formula	space group	system	functional	remark	result
disordered RuO2/Ru(0001) with 3.8 OH nm⁻², a stand-in for ruthenium's native oxide	-	tricarbonyl(trimethylenemethane)ruthenium adsorbed on a full inhibitor layer of butanethiol (bound by BuSH + OH* → C4H9S* + H2O; 3.8 per nm²), less one molecule per cell,, 1.57 nm² cell	transition-state theory on r2SCAN+rVV10	not checked against measurements; its electronic state is in doubt; one patch of a glass that a learned potential made; the reference layer relaxed to a lower form; with estimated vibrations	Arrhenius activation energy Ea,des for desorption of the intact molecule, T = 250 °C 0.47 eV; lg(A/s⁻¹) for desorption of the undissociated molecule, T = 250 °C 17.6; log10[k_des,mol (s⁻¹)] at 150 °C 11.9; log10[k_des,mol (s⁻¹)] at 250 °C 13.0
a free-standing (001) film of 6 cation layers cut from monoclinic (P21/c) ZrO2	-	at -3% biaxial strain, bare	r2SCAN+rVV10	not checked against measurements	γ_surf (mean of both faces, relative to the equally strained crystal) 1.67 J/m^2; energy relative to the unstrained bulk monoclinic (P21/c) phase 519.8 meV per cation; relative energy of the identically strained bulk counterpart (unstrained monoclinic P21/c bulk taken as zero) 82.0 meV per cation; abs(E_vac(top face) − E_vac(bottom face)) 0.00 eV
W(110) with 3.5 Br per nm² on its terrace	-	etch step *WBr + *Br → WBr2(g) (the W is an adatom, and takes Br from the terrace), 1.13 nm² cell	transition-state theory on rev-vdW-DF2//r2SCAN+rVV10	not checked against measurements; a higher saddle may lie on the way; its electronic state is in doubt; the products lie above the transition state	log10 of the rate constant for crossing the barrier (in s⁻¹) at 25 °C 6.6; log10 of the rate constant for crossing the barrier (in s⁻¹) at 250 °C 9.3; log10 of the rate constant for crossing the barrier (in s⁻¹) at 600 °C 10.7
gaseous NiClBr	-	name: bromochloronickel	CCSD(T)//ωB97X-D3(BJ)	not checked against measurements	first vertical ionization energy 10.95 eV; adiabatic electron affinity (AEA) 3.11 eV
beta-Si3N4	P63/m	H_{i}-C_{Si} pair, charge -1, Cs symmetry, local vibrational mode: the 2nd highest of 4 found about its light atoms, a bend or wag of H across its bond to C	RPBE at r2SCAN's lattice	the defect has a further local mode, which wasn't calculated	harmonic wavenumber 1390 cm⁻¹
TaN	P-6m2	interstitial O, most stable site, O next to 3 Ta and 6 N	DFT (r2SCAN)	rough, from a coarse k-mesh	relaxation volume 10.1 Å³
Si2N2O	Cmc21	N on O's site, charge -1, atom: Si with 4 N at 1.62 to 1.77 Å, 1.6 Å from the defect	HSE06 ΔSCF on r2SCAN geometries	such values missed their lab check; the frozen core may make Si's shifts 10 to 20% too large	Si 2p core-level shift (CLS) referenced to the ideal bulk crystal -1.94 eV
atomic I adsorbed on Ru/Si-terminated CsCl-type RuSi(110)	-	-	detailed balance with unit sticking on r2SCAN+rVV10//rev-vdW-DF2	the same calculation in rev-vdW-DF2 missed its lab check on binding energies	log10 of the desorption rate constant in s⁻¹ at 200 °C -15.3; log10 of the desorption rate constant in s⁻¹ at 300 °C -10.2; log10 of the desorption rate constant in s⁻¹ at 400 °C -6.6
bare C54-TiSi2(001)	-	reaction MoCl5 → MoCl4* + Cl* at a full inhibitor layer of butanethiol (bound by BuSH → C4H9S* + H*; 5.1 per nm²), less one molecule per cell,, 1.57 nm² cell, gas at 10 Pa	transition-state theory on rev-vdW-DF2//r2SCAN+rVV10	not checked against measurements; no saddle was found; the product can fall back, so it assumes a further step that takes 1 s; the products lie above the transition state; the slab has a lower form; with estimated vibrations	log10(net TOF / s⁻¹) at 250 °C, without competing reactions -10.4; log10(net TOF / s⁻¹) at 400 °C, without competing reactions -9.7; log10(net TOF / s⁻¹) at 550 °C, without competing reactions -10.4
vacancy-compensated Sr-doped ZrO2 in the antipolar Pbca structure, 3.12% Sr on cation sites, 1.56% V_O on O sites	-	clamped to the polar phase's (111) plane at +2% biaxial strain, in its own lowest orientation, one quasi-random Zr31SrO63 cell	r2SCAN+rVV10	-	volume per cation site 34.88 Å³; mean in-plane stress (tensile positive) 7.2 GPa
Si–N bond cleavage in the silicon nitride cluster model Si(OH)3-N(SiH3)2 by HF with H3PO4 in aqueous solution	-	3 further explicit waters, etchant at 1 mol/L, its parts already together, associative path	r2SCAN-D4/SMD//B3LYP-D4	this method missed its lab check; ωB97M-V's Si-N barriers are far below those from measured etch rates	largest free energy barrier at 25 °C measured from the reactants or any preceding minimum 51.1 kJ mol⁻¹; per-bond log10 TST rate (rate in s⁻¹) for 1 M preassociated etchant at T = 25 °C 3.8
a shorted capacitor of tetragonal (P4mm) PbTiO3 (001) between Pt(001) electrodes	-	17 cation planes thick, ending in PbO, at -2% biaxial strain, fcc Pt strained to fit the film, abrupt single-domain model	TASK on r2SCAN+rVV10 geometries	not checked against measurements	out-of-plane E-field in the film (negative if depolarizing) -2.4 MV/cm
amorphous InGaZnO4 of low density (5.24 g/cm³)	-	In atom (bonded to 5 O; to 6 O without the defect; 2.78 Å from the defect) at an O vacancy (charge 0; the missing O was bonded to 3 In and 1 Zn; nearest metals In at 1.5 Å, In at 2.0 Å, Zn at 2.8 Å, In at 2.8 Å and In at 3.3 Å)	LAK on r2SCAN geometries	such values missed their lab check, which had only other elements; a learned potential made the glass	C_Q (e²qQ/h) of ¹¹⁵In 277 MHz
a 2-atom Cu cluster on TiN(111), with a full layer of NH in the places of the next N	-	lowest heaped or upright form	r2SCAN+rVV10	an idealized termination	shortest intracluster Cu–Cu distance 2.24 Å; shortest distance to a surface N atom 2.07 Å; Σq_Bader over the cluster atoms 0.08 e; net Hirshfeld spin moment of the cluster 0.0 μB; E_adh (vs. isolated cluster at its as-adsorbed geometry, positive if bound) 1.98 eV
Si–Si bond breaking by HF attack on Si(SiH3)2F-SiH3 in water (cluster model for Si)	-	3 further explicit waters, etchant at 1 mol/L, associative path	r2SCAN-D4/SMD//B3LYP-D4	this method missed its lab check; in ωB97M-V/SMD it lies below a neighboring minimum, so is no barrier from that side	Gibbs free energy difference ΔG at 25 °C of transition state 1 (Si-F formation accompanied by H transfer) with respect to the sum of the isolated reactants 27.5 kJ mol⁻¹
quartz (SiO2)	P3221	H_{i}-Zr_{Si} pair, charge -1, C1 symmetry, local vibrational mode: the 2nd highest of 4	DFT (r2SCAN)	-	kinetic energy distribution (KED) fraction for the H atom in the defect 0.92; mode kinetic energy fraction on O at 2.15 Å from the defect's H 0.03; squared amplitude of the normalized mass-weighted eigenvector on an O atom close to the defect 0.02; angle of the mode eigenvector to the crystallographic c axis at the defect's hydrogen atom 73 deg